First-principles data

When a free-standing 6-cation-layer (0001) slab of hexagonal P-3m1 La2O3 (indexing cell 3.9 × 3.9 × 6.1 Å, 2×2 surface supercell, bare faces, 1 Lu-for-La substitution per 53 Å² cell, centrally placed dopants) is calculated with LDA on r2SCAN+rVV10 geometries (remark: not checked against measurements), the solution energy (taking up bixbyite Lu2O3 and giving off hexagonal La2O3) is 0.734 eV per Lu and the magnitude of the doping-induced change in the vacuum-level step is 0.22 eV.